Computed values

Compound; System; Functional; Remark; Result
NH2/NH-terminated amorphous Si3N4 (4.3 NH2/nm², 4.3 NH/nm²); "reaction Mo(CO)6 → Mo(CO)5* + CO at a full inhibitor layer of butyltrihydroxysilane (bound by Si(nBu)(OH)3 + NH2* → SiC4H11O3* + NH3; 3.4 per nm²), cell footprint 1.16 nm², gas pressure set to 10 Pa"; transition-state theory on r2SCAN+rVV10; "not checked against measurements; from a constrained structure, not a true saddle; its edge-sharing tetrahedra may be unusually reactive; one patch of a glass that a learned potential made; the slab has a lower form; with estimated vibrations"; "log10(A / s⁻¹) for the reaction from the adsorbed state at 250 °C 12.2; log10[k(250 °C)/s⁻¹] for the adsorbed precursor state reacting -27.2"
amorphous SiO2 with 4.1 OH per nm²; "reaction O-[C4H12NSi]* + MoO2Br2 → O-MoOBr2(O[C4H12NSi])* at a full inhibitor layer of bis(dimethylamino)dimethylsilane (bound by SiMe2(NMe2)2 + H* → SiC4H12N* + C2H7N; 2.1 per nm²), 1.45 nm² cell, gas at 10 Pa"; transition-state theory on r2SCAN+rVV10; "not checked against measurements; one patch of a glass that a learned potential made; the slab has a lower form; with estimated vibrations"; "log10(A / s⁻¹) for the reaction from the adsorbed state at 400 °C 13.2; log10[k(400 °C)/s⁻¹] for the adsorbed precursor state reacting 0.6"
clean TiN(100) surface; reaction SiMe3(NMe2) → SiMe3* + NMe2* (SiMe3(NMe2) = (dimethylamino)trimethylsilane), cell footprint 1.16 nm², gas pressure set to 10 Pa; transition-state theory on r2SCAN+rVV10; "this method missed its lab check on sticking probabilities; with estimated vibrations"; "log10(A / s⁻¹) for the reaction from the adsorbed state at 250 °C 12.3; log10[k(250 °C)/s⁻¹] for the adsorbed precursor state reacting 1.2"
bare W(110); "reaction [CH2O]* + Hf(NEtMe)4 → NEtMe* + [CH2O]Hf(NEtMe)3* (Hf(NEtMe)4 = tetrakis(ethylmethylamido)hafnium) at a full inhibitor layer of trimethoxy(propyl)silane (bound by Si(nPr)(OMe)3 → SiC5H13O2* + CH2O* + ½ H2; 2.0 per nm²), 1.48 nm² cell, gas at 10 Pa"; transition-state theory on r2SCAN+rVV10; "not checked against measurements; other bonds change too; with estimated vibrations"; "log10(A / s⁻¹) for the reaction from the adsorbed state at 250 °C 9.4; log10[k(250 °C)/s⁻¹] for the adsorbed precursor state reacting -9.7"
a-HfO2 slab with 6.7 surface OH per nm²; "reaction O-H* + HfI4 → O-HfI3* + HI at a full inhibitor layer of ethanol (bound by EtOH + OH* → C2H5O* + H2O; 5.9 per nm²), cell footprint 1.19 nm², gas pressure set to 10 Pa"; transition-state theory on r2SCAN+rVV10; "not checked against measurements; a lower path may exist; an unconfirmed saddle; one patch of a glass that a learned potential made; with estimated vibrations"; "log10(A / s⁻¹) for the reaction from the adsorbed state at 250 °C 12.0; log10[k(250 °C)/s⁻¹] for the adsorbed precursor state reacting 5.7"
a-Al2O3 slab with 7.2 surface OH per nm²; "reaction O-[C4H12NSi]* + WCl5 → O-WCl4* + [C4H12NSi]Cl at a full inhibitor layer of bis(dimethylamino)dimethylsilane (bound by SiMe2(NMe2)2 + H* → SiC4H12N* + C2H7N; 1.8 per nm²), less one molecule per cell,, cell footprint 1.11 nm², gas pressure set to 10 Pa"; transition-state theory on r2SCAN+rVV10; "not checked against measurements; an unconfirmed saddle; one patch of a glass that a learned potential made; other bonds change too; the slab has a lower form; with estimated vibrations"; "log10(A / s⁻¹) for the reaction from the adsorbed state at 400 °C 13.2; log10[k(400 °C)/s⁻¹] for the adsorbed precursor state reacting 5.4"
clean molybdenum (110) surface; "reaction MoOCl4 → MoOCl3* + Cl* at a full inhibitor layer of acetic acid (bound by AcOH → C2H3O* + O* + ½ H2; 3.9 per nm²), less one molecule per cell,, cell footprint 1.54 nm², gas pressure set to 10 Pa"; transition-state theory on r2SCAN+rVV10; "not checked against measurements; from a constrained structure, not a true saddle; with estimated vibrations"; "log10(A / s⁻¹) for the reaction from the adsorbed state at 400 °C 13.2; log10[k(400 °C)/s⁻¹] for the adsorbed precursor state reacting 12.3"
a-Ta2O5 slab with 4.7 surface OH per nm²; reaction Ru(acac)2(CO)2 → Ru(acac)(CO)2* + acac* (Ru(acac)2(CO)2 = bis(acetylacetonato)dicarbonylruthenium), cell footprint 1.27 nm², gas pressure set to 10 Pa; transition-state theory on r2SCAN+rVV10; "this method missed its lab check on sticking probabilities; crowded by its periodic images; from a constrained structure, not a true saddle; one patch of a glass that a learned potential made; the slab has a lower form; with estimated vibrations"; "log10(A / s⁻¹) for the reaction from the adsorbed state at 250 °C 13.5; log10[k(250 °C)/s⁻¹] for the adsorbed precursor state reacting -6.8"